Simulation summary

crystal of GaP with magnesium doping of 10^19.3 per cm³, thermally annealed at 475 °C following 1000 °C growth at anion share 0.6 under hydrogen at 10^−1 bar by VASP (PBEsol with hybrid band edges) (remark: in holes, at the solubility limit) -> common logarithm of the doping limit per cubic centimetre 18.26
GaP–GaAs alloy (25% GaAs) doped with Be to 10^18.9 cm⁻³, grown at 800 °C, anion share 0.4 and a hydrogen partial pressure of 10^−1 bar, with a post-growth anneal at 475 °C by VASP (PBEsol with hybrid band edges) (remark: in holes, at the solubility limit) -> common logarithm of the doping limit per cubic centimetre 19.21
CdTe, doped with 10^17.2 cm⁻³ As, grown at 1000 °C with anion share 0.25 by our DFT code (r2SCAN) (remark: in holes, at the solubility limit) -> common logarithm of the doping limit per cubic centimetre 20.02
ZnS–ZnSe alloy (50% ZnSe) doped with Na to 10^17 cm⁻³, grown at 775 °C, anion share 1 and a hydrogen partial pressure of 10^−1 bar, with a post-growth anneal at 500 °C by our DFT code (r2SCAN) (remark: hydrogen from H2 or its compound with the anion, whichever gives it the lower chemical potential; in holes, at the solubility limit) -> common logarithm of the doping limit per cubic centimetre 17.38